DFT results

## SiH3Br on the Si-terminated (10-12) surface of TaSi2
optB88-vdW//rev-vdW-DF2 results
remark: the same calculation in rev-vdW-DF2 missed its lab check
adsorption energy E_ads (negative = bound): -0.42 eV
reaction energy to form it from the gases SiH4, HBr and H2: -1.18 eV